[DFT-PBE] Ba3CaAs2O (P4/mmm): density = 4.006 g/cm³, mean distance to the nearest neighbour = 2.754 Å, lattice constant a = 4.632 Å, lattice constant c = 11.94 Å, mean distance from the As site to its first shell of neighbours = 2.765 Å
[DFT-PBE] ilmenite-type MnGeO3 (R-3): net moment = 0.00 μB/atom
[SevenNet-l3i5 (machine-learned potential)] In₂Ni₃S₂ shandite: volume = 16.5 Å³/atom
[DFT-PBEsol] TiSiO₄ (Cmmm, #65), under biaxial strain of +1.5% in the (001) plane, other dimensions fixed: mean distance to the nearest neighbour = 1.842 Å, shortest distance from O to its first shell of neighbours = 1.814 Å, longest distance from O to its first shell of neighbours = 2.033 Å